tetragonal Al2YLaO6 (P4/mmm); DFT-PBEsol (remark: doubtful); directional harmonic mean hole mass ⟨1/m_h*⟩⁻¹: 0.807 m0
NaN3 (C2/m), at 4.5 GPa; PBEsol+D3(BJ); directional harmonic mean hole mass ⟨1/m_h*⟩⁻¹: 2.293 m0
monoclinic ordered Hf0.5Zr0.5O2 (P21/m), under uniaxial strain of -0.5% in the [100] direction; DFT (LDA) (remark: doubtful); directional harmonic mean hole mass ⟨1/m_h*⟩⁻¹: 1.806 m0
rhombohedral NiMgO2 (R-3m), biaxial ε_∥ = -2.4%, (0001) plane; DFT-PBEsol (remark: doubtful); directional harmonic mean hole mass ⟨1/m_h*⟩⁻¹: 4.870 m0
monoclinic ZrHf3S5Se3 (Pm), under uniaxial strain of +4.5% in the [100] direction; GLLB-SC; directional harmonic mean hole mass ⟨1/m_h*⟩⁻¹: 0.359 m0
In4Te5O (Cm); PBE+D3(BJ) (remark: doubtful); directional harmonic mean hole mass ⟨1/m_h*⟩⁻¹: 0.831 m0
tetragonal ZnMg2O3 (I4/mmm), biaxial ε_∥ = +1.6%, (001) plane; optB88-vdW; directional harmonic mean hole mass ⟨1/m_h*⟩⁻¹: 0.975 m0; E_strained − E_unstrained: 4.670 meV atom⁻¹; direction-averaged in-plane stress σ_ip (positive for tension): 4.519 GPa
tetragonal NbScO4 (P-4m2); DFT-PBEsol; directional harmonic mean hole mass ⟨1/m_h*⟩⁻¹: 1.272 m0